Computed values

(100)-oriented SnInCu2 surface (Pmmn), film 8.1 angstroms in thickness by WC (remark: doubtful) → density of states within about 0.2 eV of the Fermi level 0.471 states/eV per atom
(101)-oriented Al3Cu2Ni surface (P4/mmm), film 11.2 angstroms in thickness by r2SCAN+rVV10 → density of states within about 0.2 eV of the Fermi level 0.330 states/eV per atom
Ti2Mo3 (C2/m), (100) surface, 19.0 Å film by r2SCAN+rVV10 → density of states within about 0.2 eV of the Fermi level 0.981 states/eV per atom
(10-10)-oriented Au2ScMg surface (P6_3/mmc), film 11.8 angstroms in thickness by hybrid DFT (HSE06) → density of states within about 0.2 eV of the Fermi level 0.473 states/eV per atom
(110)-oriented Mo5Ta4 surface (I4/mmm), film 13.6 angstroms in thickness by DFT (r2SCAN) → density of states within about 0.2 eV of the Fermi level 0.755 states/eV per atom
(100)-oriented Zn5Pd6Fe surface (C2/m), film 19.6 angstroms in thickness by BEEF-vdW → density of states within about 0.2 eV of the Fermi level 0.446 states/eV per atom, spin polarisation near the Fermi level -35.57 %, largest spin moment on one atom 3.069 μB
(11-20)-oriented TiWSi2C4 surface (P3m1), film 7.9 angstroms in thickness by DFT (r2SCAN) → density of states within about 0.2 eV of the Fermi level 0.270 states/eV per atom
AlTa3, film, in (010) orientation,, around 10 Å in thickness, indices relative to the ordered structure's axes, outermost Al exchanged for Si by hybrid DFT (HSE06) → density of states within about 0.2 eV of the Fermi level 0.515 states/eV per atom